compound & space group & theory & result \\
\hline
C-type RhP$_3$O$_9$ & - & r²SCAN & P–O nearest-neighbor distance 1.48 angstrom; Rh–O nearest-neighbor distance 1.99 angstrom \\
Mg$_4$Pd$_3$ & R$\bar{3}$ & r²SCAN & Mg–Pd nearest-neighbor distance 2.72 angstrom; shortest Mg–Mg bond length 2.78 angstrom \\
calcium telluride & P6$_3$/mmc & r²SCAN+rVV10 & Ca–Te nearest-neighbor distance 3.19 angstrom \\
C$_7$H$_7$ClCuNO$_2$ & P2$_1$/c & r²SCAN+rVV10 & H–O nearest-neighbor distance 1.02 angstrom; H–C nearest-neighbor distance 1.08 angstrom; C–O nearest-neighbor distance 1.23 angstrom; N–C nearest-neighbor distance 1.34 angstrom; shortest C–C bond length 1.38 angstrom; N–Cu nearest-neighbor distance 1.98 angstrom \\
Li3CmSe3 & R-3 & r²SCAN & Li–Se nearest-neighbor distance 2.56 angstrom; Cm–Se nearest-neighbor distance 2.91 angstrom \\
SrI2 & Pnma & r²SCAN+rVV10 & Sr–I nearest-neighbor distance 3.30 angstrom \\
Sr$_2$EuAmO$_6$ & P2$_1$/c & r²SCAN & Am–O nearest-neighbor distance 2.12 angstrom; Eu–O nearest-neighbor distance 2.30 angstrom; Sr–O nearest-neighbor distance 2.50 angstrom \\
Ti$_4$Ir$_3$ & P$\bar{1}$ & r²SCAN & Ti–Ir nearest-neighbor distance 2.60 angstrom; shortest Ti–Ti bond length 2.67 angstrom \\
Ta$_2$RhCu & P4mm & r²SCAN & Ta–Cu nearest-neighbor distance 2.65 angstrom; Rh–Cu nearest-neighbor distance 2.67 angstrom; Ta–Rh nearest-neighbor distance 2.68 angstrom \\
VWMo$_6$ & Cmmm & r²SCAN & shortest Mo–Mo bond length 2.69 angstrom; V–Mo nearest-neighbor distance 2.70 angstrom; W–Mo nearest-neighbor distance 2.71 angstrom \\
LaMnRuSi2 & I-4m2 & r²SCAN & Mn–Si nearest-neighbor distance 2.43 angstrom; Ru–Si nearest-neighbor distance 2.43 angstrom; La–Si nearest-neighbor distance 3.19 angstrom \\
Na$_2$LiNpBr$_6$ & R3 & r²SCAN+rVV10 & Li–Br nearest-neighbor distance 2.70 angstrom; Na–Br nearest-neighbor distance 2.87 angstrom; Np–Br nearest-neighbor distance 2.87 angstrom \\